Simulation summary

compound  symmetry  system  method  remark  E_form [eV atom⁻¹]
C5 Nb2 Ta1 W3  Cm, monoclinic  -  PBEsol  -  -0.32
B2 C1 Te1  R3m, rhombohedral  2D sheet, 1L  PET-OMat-S (machine-learned potential)  doubtful: it includes the strain energy of another functional's geometry  0.74
LiBiO3  R-3  -  PBEsol  -  -1.24
Ga3 O6 Sc1  R3, rhombohedral  -  MACE-MPA-0 (machine-learned potential)  -  -2.38
Fe2 Ni1 Ru1  P4/mmm, tetragonal  -  PET-OMat-S (machine-learned potential)  -  0.13
As2 Ga1 In3 N2  Pm, monoclinic  -  PET-OMat-S (machine-learned potential)  -  0.01
TiSiGe  F222  -  PBE  doubtful: it includes the strain energy of another functional's geometry  -0.45
YTaBr4Cl4  P2  -  LDA  -  -1.73
1T-HfSe2  P-3m1  sheet, 1 layer  PBE+rVV10L  doubtful: it includes the strain energy of another functional's geometry  -1.27
C5 Si3 Ta2  R3m, rhombohedral  -  PET-OMAD-S (machine-learned potential)  -  0.01
Ge1 Mo1 Si3 W1  Amm2, orthorhombic  -  PET-MAD-S 1.6 (machine-learned potential)  -  -0.26
Au4 O3 S3  C2, monoclinic  -  PBEsol  doubtful: it includes the strain energy of another functional's geometry  0.05
FeCoSn2  P6/mmm  -  MACE-MPA-0 (machine-learned potential)  -  -0.07
Cs1 La1 Si4  C2221, orthorhombic  -  r2SCAN  doubtful: it includes the strain energy of another functional's geometry  -0.15
Al3 C3 Zn1  R3m, rhombohedral  -  PET-OMat-S (machine-learned potential)  -  0.15
Al1 Ga2 N6 Sc3  C2/m, monoclinic  -  PET-OMAD-S (machine-learned potential)  -  -1.30
Ge2 Ir1 Ni3 Si2  Pm, monoclinic  -  PBEsol  -  -0.49
Al3 Ga1 In2 N6  P1, triclinic  -  PBEsol  -  -0.82
Al2 Ge2 K1 O8 Rb1  P3, trigonal  -  PBE+D3  doubtful: it includes the strain energy of another functional's geometry  -2.32
Ge2 Nb1 Si2 Ti1  C2, monoclinic  -  SevenNet-0 (machine-learned potential)  -  -0.49
Ge1 Na1 O5 Ta1  C2/c, monoclinic  -  MACE-MPA-0 (machine-learned potential)  -  -2.47
W4S3Te5  Pm  -  r2SCAN+rVV10  doubtful: it includes the strain energy of another functional's geometry  -0.32
Nb1 P1  I41md, tetragonal  -  r2SCAN  -  -1.11
InGaSe2  P3m1  -  PBE+D3(BJ)  -  -0.49